{"formula": "TaCrN2", "sg": "P-6m2", "xc": "PET-OMat-S (machine-learned potential)", "remark": "not the ground state", "bulk modulus [GPa]": 266}
{"formula": "TaNbC", "sg": "P-3m1", "xc": "r²SCAN", "bulk modulus [GPa]": 253}
{"formula": "B2 W0.5Mo0.5", "xc": "GGA-PBE", "bulk modulus [GPa]": 282}
{"formula": "Hf2CAs", "sg": "R-3m", "xc": "PET-OMAD-S (machine-learned potential)", "bulk modulus [GPa]": 169}
{"formula": "TiMoN2", "sg": "P3m1", "xc": "PET-OMat-S (machine-learned potential)", "bulk modulus [GPa]": 296}
{"formula": "MgGeN2", "sg": "P3m1", "xc": "SevenNet-l3i5 (machine-learned potential)", "bulk modulus [GPa]": 136}
{"formula": "Ba4Cu2P3Cl3", "sg": "C2/m", "xc": "SevenNet-l3i5 (machine-learned potential)", "remark": "doubtful: it relaxed to a cell whose proportions differ from the given one's by over 8%", "bulk modulus [GPa]": 19}
{"formula": "fcc Ti", "measured": "Ti (α (hcp), P63/mmc): bulk modulus = 105.1 GPa", "xc": "GGA-PBEsol", "bulk modulus [GPa]": 117}
{"formula": "ordered Hg0.5Zn0.5S0.5Te0.5", "sg": "P3m1", "xc": "PET-OMAD-S+D3(BJ) (machine-learned potential)", "bulk modulus [GPa]": 52}
{"formula": "Ba3HfPb2O9", "sg": "P4/mmm", "xc": "MACE-MPA-0 (machine-learned potential)", "bulk modulus [GPa]": 118}
{"formula": "Sn3C2Ge", "sg": "C2221", "xc": "MACE-MPA-0 (machine-learned potential)", "bulk modulus [GPa]": 91}
{"formula": "4H-SiC", "sg": "P6_3mc", "case": "starting from P63mc structure 1", "measured": "bulk modulus = 220 GPa (4H, 300 K)", "xc": "rev-vdW-DF2", "bulk modulus [GPa]": 215}